Within scalar-relativistic LDA, the krypton–tungsten neutral-atom pair in isolation (lowest-energy state found, classical scattering from the repulsive branch, as a function of c.m. collision energy) (remark: not checked against measurements) is found to have a momentum-transport cross section for collisions at 100 eV of 5.01 Å², a momentum-transport cross section for collisions at 300 eV of 3.19 Å², a momentum-transport cross section for collisions at 1000 eV of 1.79 Å² and a momentum-transport cross section for collisions at 3000 eV of 0.994 Å². Within scalar-relativistic LDA, an isolated pair of neutral Ag and Cs atoms (lowest electronic state found, classical scattering by the repulsive part of the potential, by centre-of-mass energy) (remark: not checked against measurements) is found to have a momentum-transport cross section for collisions at 100 eV of 5.41 Å², a momentum-transport cross section for collisions at 300 eV of 3.56 Å², a momentum-transport cross section for collisions at 1000 eV of 2.04 Å² and a momentum-transport cross section for collisions at 3000 eV of 1.10 Å². Within scalar-relativistic PBE0, the rhodium–barium neutral-atom pair in isolation (lowest-energy state found, classical scattering from the repulsive branch, as a function of c.m. collision energy) (remark: not checked against measurements) is found to have a momentum-transport cross section for collisions at 100 eV of 5.12 Å², a momentum-transport cross section for collisions at 300 eV of 3.47 Å², a momentum-transport cross section for collisions at 1000 eV of 2.00 Å² and a momentum-transport cross section for collisions at 3000 eV of 1.09 Å². the cobalt–yttrium neutral-atom pair in isolation (lowest-energy state found, classical scattering from the repulsive branch, as a function of c.m. collision energy) was studied in scalar-relativistic LDA (remark: not checked against measurements), where its momentum-transport cross section for collisions at 100 eV equals 3.51 Å², its momentum-transport cross section for collisions at 300 eV equals 2.31 Å², its momentum-transport cross section for collisions at 1000 eV equals 1.34 Å² and its momentum-transport cross section for collisions at 3000 eV equals 0.698 Å². the germanium–platinum neutral-atom pair in isolation (lowest-energy state found, classical scattering from the repulsive branch, as a function of c.m. collision energy) was studied in scalar-relativistic ωB97M-V (remark: not checked against measurements), where its momentum-transport cross section for collisions at 100 eV equals 4.65 Å², its momentum-transport cross section for collisions at 300 eV equals 3.07 Å², its momentum-transport cross section for collisions at 1000 eV equals 1.73 Å² and its momentum-transport cross section for collisions at 3000 eV equals 0.969 Å². the copper–technetium neutral-atom pair in isolation (lowest-energy state found, classical scattering from the repulsive branch, as a function of c.m. collision energy) was studied in scalar-relativistic PBE0 (remark: not checked against measurements), where its momentum-transport cross section for collisions at 100 eV equals 3.89 Å², its momentum-transport cross section for collisions at 300 eV equals 2.46 Å², its momentum-transport cross section for collisions at 1000 eV equals 1.39 Å² and its momentum-transport cross section for collisions at 3000 eV equals 0.757 Å². Within scalar-relativistic r2SCAN, a single gas-phase pair of neutral Sn atoms (lowest-energy state found, classical scattering from the repulsive branch, as a function of c.m. collision energy) (remark: not checked against measurements) is found to have a momentum-transport cross section for collisions at 100 eV of 5.43 Å², a momentum-transport cross section for collisions at 300 eV of 3.59 Å², a momentum-transport cross section for collisions at 1000 eV of 2.05 Å² and a momentum-transport cross section for collisions at 3000 eV of 1.11 Å². an isolated pair of neutral Mn and Ga atoms (lowest electronic state found, classical scattering by the repulsive part of the potential, by centre-of-mass energy) was studied in scalar-relativistic PBE0 (remark: not checked against measurements), where its momentum-transport cross section for collisions at 100 eV equals 3.60 Å², its momentum-transport cross section for collisions at 300 eV equals 2.18 Å², its momentum-transport cross section for collisions at 1000 eV equals 1.12 Å² and its momentum-transport cross section for collisions at 3000 eV equals 0.577 Å². Within scalar-relativistic r2SCAN, the selenium–cadmium neutral-atom pair in isolation (lowest-energy state found, classical scattering from the repulsive branch, as a function of c.m. collision energy) (remark: not checked against measurements) is found to have a momentum-transport cross section for collisions at 100 eV of 4.56 Å², a momentum-transport cross section for collisions at 300 eV of 2.96 Å², a momentum-transport cross section for collisions at 1000 eV of 1.67 Å² and a momentum-transport cross section for collisions at 3000 eV of 0.870 Å². the nitrogen–iodine neutral-atom pair in isolation (lowest-energy state found, classical scattering from the repulsive branch, as a function of c.m. collision energy) was studied in scalar-relativistic PBE0 (remark: not checked against measurements), where its momentum-transport cross section for collisions at 100 eV equals 3.15 Å², its momentum-transport cross section for collisions at 300 eV equals 1.82 Å², its momentum-transport cross section for collisions at 1000 eV equals 0.866 Å² and its momentum-transport cross section for collisions at 3000 eV equals 0.384 Å². the scandium–mercury neutral-atom pair in isolation (lowest-energy state found, classical scattering from the repulsive branch, as a function of c.m. collision energy) was studied in scalar-relativistic PBE0 (remark: not checked against measurements), where its momentum-transport cross section for collisions at 100 eV equals 4.63 Å², its momentum-transport cross section for collisions at 300 eV equals 2.86 Å², its momentum-transport cross section for collisions at 1000 eV equals 1.58 Å² and its momentum-transport cross section for collisions at 3000 eV equals 0.838 Å². Within scalar-relativistic PBE0, the rubidium–gold neutral-atom pair in isolation (lowest-energy state found, classical scattering from the repulsive branch, as a function of c.m. collision energy) (remark: not checked against measurements) is found to have a momentum-transport cross section for collisions at 100 eV of 5.16 Å², a momentum-transport cross section for collisions at 300 eV of 3.36 Å², a momentum-transport cross section for collisions at 1000 eV of 1.94 Å² and a momentum-transport cross section for collisions at 3000 eV of 1.06 Å². the iron–technetium neutral-atom pair in isolation (lowest-energy state found, classical scattering from the repulsive branch, as a function of c.m. collision energy) was studied in scalar-relativistic CCSD(T) (remark: not checked against measurements; less sure, as one determinant describes the pair poorly), where its momentum-transport cross section for collisions at 100 eV equals 3.57 Å², its momentum-transport cross section for collisions at 300 eV equals 2.34 Å², its momentum-transport cross section for collisions at 1000 eV equals 1.36 Å² and its momentum-transport cross section for collisions at 3000 eV equals 0.723 Å². the vanadium–nickel neutral-atom pair in isolation (lowest-energy state found, classical scattering from the repulsive branch, as a function of c.m. collision energy) was studied in scalar-relativistic ωB97M-V (remark: not checked against measurements), where its momentum-transport cross section for collisions at 100 eV equals 3.00 Å², its momentum-transport cross section for collisions at 300 eV equals 1.87 Å², its momentum-transport cross section for collisions at 1000 eV equals 1.01 Å² and its momentum-transport cross section for collisions at 3000 eV equals 0.531 Å². Within scalar-relativistic CCSD(T), an isolated pair of neutral Na and Pt atoms (lowest electronic state found, classical scattering by the repulsive part of the potential, by centre-of-mass energy) (remark: not checked against measurements; less sure, as one determinant describes the pair poorly) is found to have a momentum-transport cross section for collisions at 300 eV of 2.24 Å² and a momentum-transport cross section for collisions at 1000 eV of 1.15 Å². Within scalar-relativistic Hartree-Fock, the tellurium–rhenium neutral-atom pair in isolation (lowest-energy state found, classical scattering from the repulsive branch, as a function of c.m. collision energy) (remark: not checked against measurements) is found to have a momentum-transport cross section for collisions at 100 eV of 5.95 Å², a momentum-transport cross section for collisions at 300 eV of 3.79 Å², a momentum-transport cross section for collisions at 1000 eV of 2.15 Å² and a momentum-transport cross section for collisions at 3000 eV of 1.21 Å². the rubidium–antimony neutral-atom pair in isolation (lowest-energy state found, classical scattering from the repulsive branch, as a function of c.m. collision energy) was studied in scalar-relativistic r2SCAN (remark: not checked against measurements), where its momentum-transport cross section for collisions at 100 eV equals 5.47 Å², its momentum-transport cross section for collisions at 300 eV equals 3.34 Å², its momentum-transport cross section for collisions at 1000 eV equals 1.83 Å² and its momentum-transport cross section for collisions at 3000 eV equals 0.961 Å². Within scalar-relativistic r2SCAN, an isolated pair of neutral Te and Tl atoms (lowest electronic state found, classical scattering by the repulsive part of the potential, by centre-of-mass energy) (remark: not checked against measurements) is found to have a momentum-transport cross section for collisions at 100 eV of 5.96 Å², a momentum-transport cross section for collisions at 300 eV of 3.96 Å², a momentum-transport cross section for collisions at 1000 eV of 2.32 Å² and a momentum-transport cross section for collisions at 3000 eV of 1.29 Å². the nickel–ruthenium neutral-atom pair in isolation (lowest-energy state found, classical scattering from the repulsive branch, as a function of c.m. collision energy) was studied in scalar-relativistic r2SCAN (remark: not checked against measurements), where its momentum-transport cross section for collisions at 100 eV equals 3.74 Å², its momentum-transport cross section for collisions at 300 eV equals 2.41 Å², its momentum-transport cross section for collisions at 1000 eV equals 1.38 Å² and its momentum-transport cross section for collisions at 3000 eV equals 0.752 Å². the krypton–niobium neutral-atom pair in isolation (lowest-energy state found, classical scattering from the repulsive branch, as a function of c.m. collision energy) was studied in scalar-relativistic MP2 (remark: not checked against measurements), where its momentum-transport cross section for collisions at 100 eV equals 4.96 Å², its momentum-transport cross section for collisions at 300 eV equals 3.05 Å², its momentum-transport cross section for collisions at 1000 eV equals 1.59 Å² and its momentum-transport cross section for collisions at 3000 eV equals 0.835 Å². Within scalar-relativistic MP2, the scandium–zirconium neutral-atom pair in isolation (lowest-energy state found, classical scattering from the repulsive branch, as a function of c.m. collision energy) (remark: not checked against measurements; far from CCSD(T), as second order isn't enough) is found to have a momentum-transport cross section for collisions at 100 eV of 4.01 Å², a momentum-transport cross section for collisions at 300 eV of 2.47 Å² and a momentum-transport cross section for collisions at 1000 eV of 1.30 Å². an isolated pair of neutral I and Re atoms (lowest electronic state found, classical scattering by the repulsive part of the potential, by centre-of-mass energy) was studied in scalar-relativistic MP2 (remark: not checked against measurements), where its momentum-transport cross section for collisions at 100 eV equals 5.87 Å², its momentum-transport cross section for collisions at 300 eV equals 3.81 Å², its momentum-transport cross section for collisions at 1000 eV equals 2.17 Å² and its momentum-transport cross section for collisions at 3000 eV equals 1.22 Å². the fluorine–barium neutral-atom pair in isolation (lowest-energy state found, classical scattering from the repulsive branch, as a function of c.m. collision energy) was studied in scalar-relativistic r2SCAN (remark: not checked against measurements), where its momentum-transport cross section for collisions at 100 eV equals 3.21 Å², its momentum-transport cross section for collisions at 300 eV equals 2.02 Å², its momentum-transport cross section for collisions at 1000 eV equals 1.00 Å² and its momentum-transport cross section for collisions at 3000 eV equals 0.465 Å². Within scalar-relativistic ωB97M-V, the nitrogen–gold neutral-atom pair in isolation (lowest-energy state found, classical scattering from the repulsive branch, as a function of c.m. collision energy) (remark: not checked against measurements) is found to have a momentum-transport cross section for collisions at 100 eV of 2.83 Å², a momentum-transport cross section for collisions at 300 eV of 1.74 Å², a momentum-transport cross section for collisions at 1000 eV of 0.910 Å² and a momentum-transport cross section for collisions at 3000 eV of 0.434 Å².